First-principles data

## W3MoS4O4 [Cm]
PBE+D3(BJ) results
density: 7.906 g/cm³
mean distance to the nearest neighbour: 2.148 Å
lattice constant a: 23.19 Å
lattice constant b: 2.985 Å
lattice constant c: 5.101 Å
β of the conventional cell: 92.69 °

## Hf3Si2 [P4/mbm], Va_Hf^{0} center (6-fold site), 30-atom simulation cell, Hf-rich chemical potentials
PET-OMAD-S (machine-learned potential) results
formation energy: 3.9 eV

## LiGaSe2 [R3m], (11-20) facet, t_film = 6.1 Å
optB88-vdW results
ionization potential: 5.8 eV

## Au5Ag, (110) slab, slab thickness ca. 8 Å, Miller indices {210} referred to the underlying cubic lattice
PBEsol results
density of states within about 0.2 eV of the Fermi level: 0.307 states/eV per atom

## Ta2WRu [P4/mmm], (110) facet, t_film = 9.0 Å
WC results
work function: 4.5 eV

## Zr3Ag [P4/mmm], at a (001) biaxial strain of -1%
r²SCAN results
density of states within about 0.4 eV of the Fermi level: 1.164 states/eV per atom

## CrI3 [P3_112], freestanding sheet, 1 ML
PBE+D3(BJ) results
magnetic moment: 0.8 μB/atom

## WRuO4 [P-42_1m]
r²SCAN results
density of states within about 0.4 eV of the Fermi level: 0.194 states/eV per atom

## Zr2CS MAX phase [P6_3/mmc], Cl_S center, 1 of 8 replaced
PET-OMat-S (machine-learned potential) results
substitution energy: 1.1 eV

## Bi2Te2Se [R-3m], sheet, 3 layers
LDA results
electron affinity: 4.7 eV

## KNaCu2Mo2N4 [P-42m]
r2SCAN+rVV10 results
remark: doubtful: it includes the strain energy of another functional's geometry
energy of mixing from KCuMoN2 and NaCuMoN2 in the P-4m2 structure: 17.18 meV/atom

## ordered In0.5Ga0.5N, (010) slab, ≈12-Å-thick layer, indices in the ordered crystal's lattice basis
LDA results
ionization potential: 5.5 eV

## Hf4S4Te3Se, freestanding sheet
PBEsol results
remark: doubtful: the cell and its end members may not have kept one structure
energy of mixing from HfSTe and HfSSe as such sheets: 1.348 meV/atom

## ZrSnSe4 [C2/m], freestanding sheet, 1 ML
PBE+D3(BJ) results
work function: 5.8 eV

## B20 MnSi [P213], (001) surface, 6.7 Å film
PBEsol results
density of states within about 0.2 eV of the Fermi level: 0.599 states/eV per atom
spin polarisation near the Fermi level: -36.43 %
largest spin moment on one atom: 2.572 μB

## β-HgS, (110) facet, t_film = 16.7 Å
r2SCAN+rVV10 results
ionization potential: 5.8 eV
experiment: HgS (phase not stated): ionisation energy 5.9 eV (photoelectric threshold)

## dhcp Al, (0001) facet, t_film = 4.7 Å
EAM (force field) results
surface energy: 0.9 J/m2
experiment: Al (Fm-3m): mean surface energy 0.98 J/m²

## Ge [Ia-3], (110) facet, H-terminated 9.7 Å slab
LDA results
distance between the film's outermost nuclei other than H: 9.326 Å
shortest distance between two atoms other than H: 2.394 Å

## Hf4ZrS10, sheet
PBE results
ionization potential: 6.2 eV

## Li2TaNbO6 [C2]
PBE results
electron effective mass: 1.75 m_e

## delafossite AgInO2, (11-20) facet, t_film = 6.6 Å
PBEsol results
mean distance to the nearest neighbour: 2.058 Å
distance between the film's outermost nuclei: 5.019 Å
shortest distance between two atoms: 2.029 Å

## In3Al5P8 [Cm], neutral In interstitial, 32-atom cell, from the pure elements
PBE results
remark: doubtful: it includes the strain energy of another functional's geometry
formation energy: 5.0 eV

## ordered GeTe0.25Se0.75 [R3m]
optB88-vdW results
volume: 25 Å³/atom

## TiCrO4 [Cmmm]
PBEsol results
calculated band gap: 0.0 eV